With GGA-PBEsol, we obtain for rhombohedral ordered Sn1.5Ge1.5N4 (R-3m, #166) a bulk elastic modulus of 199 GPa. Calculations on orthorhombic lithium magnesium gallium oxide (LiMgGaO3) (Imm2, #44) with HSE yield a calculated energy band gap of 5.3 eV. Calculations on monoclinic intermetallic Ta2Nb2Pt (Cm, #8) ([010] axis strained by +3.6%, remaining dimensions unchanged) with HSE yield a density of states within about 0.2 eV of the Fermi energy of 0.624 states/eV per atom, an E_strained − E_unstrained of 19.75 meV per atom and a uniaxial stress σ (positive in tension) of 9.894 GPa. With GGA-PBEsol, we obtain for orthorhombic SrPbBrCl3 (Pmm2, #25) an ω_max(Γ) of the simulation cell of 187.4 cm-1. With GGA-PBEsol, we obtain for tetragonal ordered CuGa0.5Al0.5Se2 (I-4, #82) ([110], [001] shear strain component = +1.8%) a lowest q = 0 optical phonon frequency ν_opt (minus sign if imaginary) of 62.34 cm-1. Calculations on VCoGe (P63/mmc) (-2.4% biaxial strain in the (0001) plane, other dimensions held) with GGA-PBEsol yield an E_strained − E_unstrained of 25.74 meV per atom and a direction-averaged in-plane stress σ_ip (positive for tension) of -15.12 GPa. Calculations on rhombohedral NaSbTe2 (R3m, #160) with GGA-PBEsol yield a CBM effective mass of 0.13 m0. Calculations on Ti4CuInC2 (P-6m2) with PET-OMAD-S (machine-learned potential) yield a ΔH_f of -0.6 eV/atom. With GGA-PBEsol, we obtain for Ca6Se3O2 (C2/m) (+0.5% biaxial strain in the (001) plane) a lowest q = 0 optical phonon frequency ν_opt (minus sign if imaginary) of 63.38 cm-1. Calculations on Sc3Al (Pm-3m) with r²SCAN yield a density of states within about 0.2 eV of the Fermi energy of 1.443 states/eV per atom, an avg. Fermi velocity v_F of 2.352 10⁵ m/s, an isotropically averaged Drude plasma energy of 3.700 eV and a (ρλ)_avg over directions of 11.84 10⁻¹⁶ Ω m². With GGA-PBEsol, we obtain for trigonal ordered Na0.5K0.5TaS2 (P-3m1, #164) a lowest q = 0 optical phonon frequency ν_opt (minus sign if imaginary) of 41.96 cm-1, a lattice thermal conductivity at 300 K, averaged over x, y and z of 18.27 W m-1 K-1, a κ_lat ⊥ c at 300 K of 25.77 W m-1 K-1, a κ_L along the c axis at 300 K of 3.271 W m-1 K-1 and a κ_l,avg (300 K, no isotope scattering) of 18.52 W m-1 K-1. Calculations on CsZn4BiAs2 (P4/mmm) (+2% uniaxial strain along [001]) with HISS (remark: without LO-TO splitting) yield a top zone-centre optical mode of 224 cm-1. Calculations on tetragonal intermetallic CaScRh2 (P4/mmm, #123) with HSE03+SOC (remark: doubtful) yield a density of states within about 0.2 eV of the Fermi energy of 0.345 states/eV per atom and an avg. Fermi velocity v_F of 6.475 10⁵ m/s. Calculations on SrMgSe4 (I222) with r²SCAN+D3(BJ)-ATM yield a ΔH_f of -1.2 eV/atom. With GGA-PBEsol, we obtain for trigonal Ga7AlN5As3 (P3m1, #156) ((0001)-plane biaxial strain: -1.5%) a lattice parameter a of 6.857 angstrom, a unit-cell parameter c of 5.760 angstrom, a crystal density of 5.734 g cm⁻³, an avg. NN distance r_NN of 2.032 angstrom, a shortest Al–neighbor distance in the first coordination shell of 2.018 angstrom and a maximum distance from Al to its first-shell neighbors of 2.034 angstrom. With GGA-PBEsol, we obtain for rhombohedral ZnAlPS (R3m, #160) (remark: doubtful) a lattice thermal conductivity at 300 K, averaged over x, y and z of 21.59 W m-1 K-1, a κ_L along the c axis at 300 K of 19.95 W m-1 K-1 and a κ_l,avg (300 K, no isotope scattering) of 22.39 W m-1 K-1. In experiments on CaAl2O4 (P21/c), the formation enthalpy is -2321.3 kJ/mol (298 K). With r²SCAN, we obtain for orthorhombic calcium aluminum oxide (CaAl2O4) (Cmcm, #63) a ΔH_f of -3.2 eV/atom. With GGA-PBEsol, we obtain for orthorhombic potassium palladium selenide (K2Pd3Se4) (Fmmm, #69) a bulk elastic modulus of 23 GPa. Calculations on Al6AsSb5 (P3m1) with PET-OMAD-S (machine-learned potential) yield a ΔH_f of -0.2 eV/atom. With GGA-PBEsol, we obtain for InGaAlP3 (C2221) a bulk elastic modulus of 79 GPa. With G0W0+BSE, we obtain for zircon-type YAsO4 (I41/amd, #141) a lowest direct exciton binding energy of 0.828 eV and a n at 589 nm including e–h interaction of 1.853. With GGA-PBEsol, we obtain for rhombohedral tantalum niobium titanium carbide (TaNbTi2C3) (R3m, #160) (using the TaNbW2C3 cell parameters) a density of states within about 0.2 eV of the Fermi energy of 0.478 states/eV per atom. With DFT-LDA, we obtain for CoSiO3 (Pmma) a magnetic moment of 0.6 μB/atom. With rVV10, we obtain for tetragonal intermetallic Nb2VZn (P4/mmm, #123) a density of states within about 0.2 eV of the Fermi energy of 0.909 states/eV per atom and an avg. Fermi velocity v_F of 3.167 10⁵ m/s.